Simulation summary

wurtzite GaN in P63mc, B on Ga's site next to Be on Ga's site, net spin 1 μB at charge 0 and 0 μB at charge -1; r²SCAN (remark: the pair isn't bound at some charges; such values missed their lab check); effective phonon energy (charge 0, along the 0/-1 configuration coordinate) 38 meV; relaxation energy (charge -1, from the geometry of charge 0) 0.95 eV; Huang Rhys factor (charge -1, from the geometry of charge 0) 21; effective phonon energy (charge -1, along the 0/-1 configuration coordinate) 41 meV; emission width at 0 K (electron capture at charge 0) 0.42 eV
4H-carborundum in P6₃mc, sulfur-for-carbon substitution complexed with a silicon monovacancy (S_C–V_Si), 4H polytype, charge 0, spin 1, on the hexagonal site of C and the hexagonal site of Si, about Cs symmetry, nucleus: C with 3 Si at 1.83 Å, with the most spin, mean of 2 alike; HSE06; principal ¹³C hyperfine value (smallest in size) 30.8 MHz; principal ¹³C hyperfine value (middle in size) 31.5 MHz; principal ¹³C hyperfine value (largest in size) 106 MHz; core-polarization part of the isotropic ¹³C hyperfine coupling -28.5 MHz
Ag-decorated Σ5(001) twist GB in fcc-Ir, sitting substitutionally on Ir positions, solute excess counted as 2.71 solute atoms per nm²; r²SCAN + Landauer transport (remark: this method missed its lab check on pure metals' clean boundaries; may not be converged); specific resistance added to the clean boundary's 0.162 fΩ m²; specific resistance 0.766 fΩ m²; mean electron reflection probability 60.8 %; Landauer conductance per area 0.7940 ×10¹⁵ S/m²
amorphous In-Ga-Zn oxide (In:Ga:Zn = 1:4:1), Ga atom (with a share of the trapped electrons; neighbours O at 1.89, 1.95 and 1.95 Å; nearest metal Ga at 2.59 Å; 1.56 Å from the defect) at an O vacancy (charge 0; the missing O was bonded to 2 Ga and 1 Zn; nearest metals Ga at 1.5 Å, Ga at 1.6 Å, Zn at 2.2 Å, Zn at 3.6 Å and Zn at 3.6 Å); r²SCAN (remark: such values missed their lab check; a learned potential made the glass); quadrupole coupling C_Q of ⁷¹Ga -20.4 MHz; field-gradient asymmetry η 0.42